Computed values

crystal & symmetry & functional & E$_{f}$ [eV atom⁻¹] \\
\hline
orthorhombic GaSnO(BO$_{3}$) & Pnma, No. 62 & r2SCAN & -2.09 \\